{"formula": "PdVO3", "sg": "P-1", "xc": "Boltzmann equation in r²SCAN+U", "remark": "without scattering by spins", "lattice thermal conductivity anisotropy κ_max/κ_min at 300 K (r2SCAN+U, BTE)": 1.88, "lattice thermal conductivity along the least conductive direction at 300 K (BTE, r2SCAN+U) [W m-1 K-1]": 6.77, "Tr(κph)/3 at 300 K from the phonon Boltzmann equation at the r2SCAN+U level [W m-1 K-1]": 10.60}
{"formula": "Ag5Au4Zn2", "sg": "P-1", "case": "(10-2) surface", "xc": "r2SCAN meta-GGA", "surface energy [J/m^2]": 0.97}
{"formula": "orthorhombic silver magnesium indium sulfide AgMg2InS4", "sg": "Pmn2_1", "case": "(100) surface plane", "xc": "r²SCAN+rVV10", "surface energy [J/m^2]": 0.66}
{"formula": "Ba2UAs3", "sg": "C2/m", "xc": "r2SCAN meta-GGA", "K0 [GPa]": 51}
{"formula": "gallium antimonide (GaSb)", "xc": "r²SCAN+rVV10", "phonon thermal conductivity κph in the direction where it is highest, from the Boltzmann equation with r2SCAN at 300 K [W m-1 K-1]": 37.15}
{"formula": "monoclinic Ge2Te3", "sg": "C2/m", "xc": "r2SCAN meta-GGA", "theoretical density [g cm⁻³]": 4.51, "energy relative to the most stable decomposition products [meV per atom]": 21, "cohesive energy Ec [eV atom⁻¹]": 2.95}
{"formula": "natisite-type lithium titanium silicate", "xc": "r²SCAN+U", "theoretical minimum direct energy gap [eV]": 4.30}
{"formula": "monoclinic Sr2Si5N8", "sg": "Cc", "case": "(110) surface plane", "xc": "r²SCAN+rVV10", "remark": "may be polar", "surface energy [J/m^2]": 2.30}
{"formula": "M-type yttrium tantalate", "xc": "r2SCAN meta-GGA", "a-axis lattice thermal conductivity at 300 K (r2SCAN, phonon BTE) [W m-1 K-1]": 6.43, "κL along b at 300 K (r2SCAN, phonon BTE) [W m-1 K-1]": 4.36, "lattice thermal conductivity κL in the c direction at 300 K from the phonon BTE with the r2SCAN functional [W m-1 K-1]": 6.34, "κ-weighted median phonon MFP (r2SCAN, BTE, 300 K) [nm]": 21.8, "average lattice thermal conductivity κL at 300 K without isotope scattering (Boltzmann transport equation, r2SCAN) [W m-1 K-1]": 5.63, "four-phonon (4ph) share of scattering among the phonons responsible for heat transport at 300 K from the Peierls–Boltzmann equation in r2SCAN [%]": 5.4}
{"formula": "tetragonal uranium aluminum germanide UAlGe2", "sg": "P4/mmm", "case": "gap: HSE06, wavelength: 248, period: 100, width: 30, height: 150", "xc": "Meep, on r²SCAN", "wire-grid PER at 248 nm [dB]": 32.7, "optical transmission through the wire-grid polarizer (WGP) at 248 nm [%]": 47}
{"formula": "monoclinic Ca2GaGeN", "sg": "P2_1/m", "xc": "r²SCAN+rVV10", "theoretical bandgap energy [eV]": 0.09}
{"formula": "trigonal intermetallic CoCuAl3", "sg": "P3m1", "case": "wavelength: 633, thickness: 10", "xc": "r2SCAN meta-GGA", "b* value": -6, "C*": 6, "integrated solar absorptance A_sol of an optically flat surface [%]": 50, "visible light transmittance of a film 10 nm thick [%]": 35, "spectral bandwidth of optical hyperbolicity [eV]": 0.00, "reflectance difference between polarizations at 633 nm [points]": 5}
{"formula": "C14 MoBe2", "sg": "P6_3/mmc", "xc": "r²SCAN+rVV10", "E_form [eV atom⁻¹]": -0.33}
{"formula": "tetragonal dihafnium silicide (Hf2Si)", "sg": "I4/mcm", "xc": "r²SCAN, for the best-conducting or the mean polarisation", "remark": "above a zero of ε1 at 2.16 eV that is too damped to count", "lowest plasmon energy for the most conductive or the average polarisation [eV]": 18.70}
{"formula": "orthorhombic indium hafnium oxide In2HfO5", "sg": "Pnma", "xc": "r2SCAN meta-GGA", "G-modulus [GPa]": 64, "Young modulus [GPa]": 168}
{"formula": "cubic magnesium mercury telluride Mg3HgTe4", "sg": "P-43m", "case": "(110) surface plane", "xc": "r²SCAN+rVV10", "surface energy [J/m^2]": 0.41}
{"formula": "NiSi", "sg": "Pmmn", "xc": "r2SCAN meta-GGA", "e-ph-limited resistivity at 300 K, minimised over current direction [μΩ-cm]": 7.14}
{"formula": "tetragonal Cu3AsTe4", "sg": "I-42m", "case": "(110) surface plane", "xc": "r2SCAN meta-GGA", "surface energy [J/m^2]": 0.32}
{"formula": "monoclinic copper cobalt bromide CuCoBr4", "sg": "P2/m", "xc": "r2SCAN meta-GGA", "theoretical density [g cm⁻³]": 4.77, "energy relative to the most stable decomposition products [meV per atom]": 27, "cohesive energy Ec [eV atom⁻¹]": 2.84}
{"formula": "cubic intermetallic ScPb3", "sg": "Pm-3m", "xc": "r2SCAN meta-GGA", "atomic volume [Å³ per atom]": 27.3}
{"formula": "cubic holmium erbium sulfide Ho6ErS8", "sg": "Fm-3m", "xc": "DFT (PBEsol)", "theoretical density [g cm⁻³]": 7.44, "energy relative to the most stable decomposition products [meV per atom]": -2, "DOS at EF [per eV per atom]": 0.30}
{"formula": "tetragonal magnesium gallium tin nitride MgGa2SnN4", "sg": "I-42m", "xc": "r2SCAN meta-GGA", "G-modulus [GPa]": 84, "Young modulus [GPa]": 215}
{"formula": "trigonal tantalum carbide Ta3C2", "sg": "P-3m1", "case": "(0001) surface plane", "xc": "r2SCAN meta-GGA", "surface energy [J/m^2]": 2.58}
{"formula": "hexagonal scandium indium nitride Sc2InN", "sg": "P6_3/mmc", "xc": "HSE06 hybrid DFT", "theoretical bandgap energy [eV]": 0.00}
{"formula": "triclinic Pb2Cu(PO4)2", "sg": "P-1", "case": "temperature: 300", "xc": "Boltzmann equation in r²SCAN+U", "mean fractional linewidth ⟨Γ/ω⟩ at T = 300 K from the r2SCAN+U phonon Boltzmann equation [%]": 5.32, "wave-like tunneling fraction of the lattice thermal conductivity at 300 K from the Boltzmann transport equation with r2SCAN+U [%]": 23.29}
{"formula": "cubic hafnium zirconium nitride Hf3ZrN3", "sg": "I-43m", "xc": "r2SCAN meta-GGA", "K0 [GPa]": 222}
{"formula": "Cu2CdGeTe3Se", "sg": "Cm", "xc": "r2SCAN meta-GGA", "theoretical density [g cm⁻³]": 5.91, "energy relative to the most stable decomposition products [meV per atom]": 23, "cohesive energy Ec [eV atom⁻¹]": 3.03}
{"formula": "Mn2Pd6Cu", "sg": "P42/mnm", "case": "(201) surface", "xc": "r²SCAN+rVV10", "electron work function [eV]": 4.69}
{"formula": "PrHoTe2", "sg": "R3m", "xc": "Meep, on r²SCAN", "wire-grid PER at 365 nm [dB]": 15.7, "optical transmission through the wire-grid polarizer (WGP) at 365 nm [%]": 73}
{"formula": "Nd4Cu2O7", "sg": "C2/m", "xc": "HSE06 hybrid DFT", "remark": "with a line 85% as strong at 265 cm⁻¹", "HSE06 frequency of the most intense IR mode [cm⁻¹]": 330}
{"formula": "trigonal BiPtSbO6", "sg": "P-31c", "xc": "HSE06 with spin-orbit coupling, on the junction's k-mesh", "theoretical SOC-included band gap of the junction's host crystal [eV]": 2.63}
{"formula": "hexagonal La5Si3O13", "sg": "P6_3/m", "xc": "r2SCAN meta-GGA", "E_form [eV atom⁻¹]": -3.50}